DFT-r2SCAN run on CuP3O9 in P212121 finished: energy separation to the next valence band of the same spin = 0.00 eV, splitting between the highest spin-up and highest spin-down valence states = 0.06 eV
DFT-r2SCAN run on Li3USn2Se6 in C2/m finished: energy separation to the next valence band of the same spin = 0.01 eV
r2SCAN+rVV10 run on C30H22Cl4CuN8O4 in P-1 finished: energy separation to the next valence band of the same spin = 0.22 eV, splitting between the highest spin-up and highest spin-down valence states = 0.06 eV
r2SCAN+rVV10 run on Ag2SiF7 in C2/c finished: energy separation to the next valence band of the same spin = 0.00 eV
r2SCAN+U+rVV10 run on Mn4(C2O4)(PO4)2·2H2O in P21/c finished: energy separation to the next valence band of the same spin = 0.00 eV
r2SCAN+rVV10 run on Na3LiNp2Se6 in C2/m finished: energy separation to the next valence band of the same spin = 0.01 eV
r2SCAN+rVV10 run on C17H14CoN2O4 in P-1 finished: energy separation to the next valence band of the same spin = 0.01 eV, splitting between the highest spin-up and highest spin-down valence states = 0.52 eV
r2SCAN+U run on Rb2LiUCl6 in Fm-3m finished: energy separation to the next valence band of the same spin = 0.00 eV
DFT-r2SCAN run on BiMgGa2O6 in C2/c finished: energy separation to the next valence band of the same spin = 0.00 eV
r2SCAN+U run on KCeCoF6 in P-31c finished: energy separation to the next valence band of the same spin = 0.00 eV, splitting between the highest spin-up and highest spin-down valence states = 1.93 eV
r2SCAN+U run on double perovskite Ba2NiMoO6 in Fm-3m finished: energy separation to the next valence band of the same spin = 0.00 eV
r2SCAN+U run on FePaGe2O8 in I-4m2 finished: energy separation to the next valence band of the same spin = 0.00 eV
DFT-r2SCAN run on Gd2ReO5 in P4/n finished: energy separation to the next valence band of the same spin = 0.00 eV
DFT-r2SCAN run on CmAlH6 in R-3m finished: energy separation to the next valence band of the same spin = 0.06 eV
r2SCAN+rVV10 run on Rb2NpSe3 in C2/m finished: energy separation to the next valence band of the same spin = 0.07 eV
DFT-r2SCAN run on CsRbHgF6 in P3m1 finished: energy separation to the next valence band of the same spin = 0.03 eV